First-principles data

Cu2Sb-type MnAlGe, Ti incorporated on the Mn sublattice, site fraction 1/8 / PET-OMat-S (machine-learned potential) / substitution energy -0.22 eV
CoNi2Zn(11-20) surface (R-3m), 7.5 Å thick layer / r2SCAN / surface energy 2.02 J/m²